A sheet of FeTaTe3 (P21/m) (1 layer) was studied in BEEF-vdW (remark: doubtful), where its spin polarisation near the Fermi level equals 2.90 %.

Se replacing Br (4-fold site) in cesium lead bromide CsPbBr₃ (Cmcm) (1 of 18 replaced) was studied in HSE06 (remark: doubtful: it includes the strain energy of another functional's geometry), where its substitution energy equals 2.68 eV.

The (110) surface of Sr-Zn-In compound Sr₄ZnIn₃ (P4/mmm) (5.6 Å thick film) was studied in LDA (remark: doubtful), where its density of states within about 0.2 eV of the Fermi level equals 0.762 states/eV per atom.

The (110) surface of Ta-Au-Al compound Ta₂AuAl (P4mm) (8.0 Å thick film) was studied in r2SCAN, where its surface energy equals 2.05 J/m².

F replacing O in cesium rubidium iridium oxide CsRb₂IrO₄ (I4̄m2) (1 of 16 replaced) was studied in LDA, where its calculated gap between filled and empty levels equals 0.000 eV.

Within optPBE-vdW, the (100) surface of Ag7Cu (Cmmm) (7.8 Å film) is found to have a work function of 4.48 eV.

Within HSEsol, a neutral Ru-site vacancy in AsO₄Ru (I4₁md) (24-atom supercell) (remark: doubtful: the run may have ended in a false, metastable or unconverged electronic or spin state) is found to have a density of states within about 0.4 eV of the Fermi level of 0.124 states/eV per atom.

Within r2SCAN+rVV10, a neutral Cu-on-Ni antisite defect in Pt-Ni-Cu compound Pt₂NiCu₅ (Pbam) (32-atom supercell) is found to have a density of states within about 0.4 eV of the Fermi level of 0.633 states/eV per atom.

The (100) surface of Sr-Pt-In compound Sr₂Pt₂In (C2/c) (19.9 Å thick film) was studied in AM05 (remark: doubtful: it includes the strain energy of another functional's geometry), where its surface energy equals 1.04 J/m².

The (001) surface of W-Cr compound WCr (P4/nmm) (6.0 Å thick film) was studied in HSE12s (remark: doubtful: it includes the strain energy of another functional's geometry), where its surface energy equals 4.25 J/m².

Within HSE06, the (100) surface of Ti-Pt-Au compound TiPtAu (P4/nmm) (10.1 Å thick film) is found to have a density of states within about 0.2 eV of the Fermi level of 0.490 states/eV per atom.

Within r2SCAN, the (110) surface of V-Mn-Ru-Zn compound VMnRuZn (F4̄3m) (6.2 Å thick film) (remark: doubtful) is found to have a mean distance to the nearest neighbour of 2.499 Å, a distance between the film's outermost nuclei of 4.641 Å and a shortest distance between two atoms of 2.407 Å.

Within r2SCAN, In substituting for Mg (next to 4 Mg and 12 Zn) in Mg3TiZn8 (P3m1) (1 in 9) is found to have a substitution energy of 0.44 eV.

P replacing S (4-fold site) in lanthanum scandium nickel sulfide LaScNiS₃ (P2₁/m) (1 of 12 replaced) was studied in LDA (remark: doubtful: it includes the strain energy of another functional's geometry), where its substitution energy equals 1.20 eV.

Within HSE06, a neutral La-site vacancy in La-Pt-Sn compound LaPtSn (P31m) (27-atom supercell) is found to have a density of states within about 0.4 eV of the Fermi level of 0.310 states/eV per atom.

In2GaP2Sb (Cm) was studied in r2SCAN, where its formation energy equals -0.31 eV per atom.